Task: estimate the GGA-PBEsol result for WMoO6 in P21 (+0.8% biaxial strain in the (001) plane).
Answer: first-shell O bond distance (max.) 1.921 Å and ε_zz (z normal to the (001) plane) -0.391 %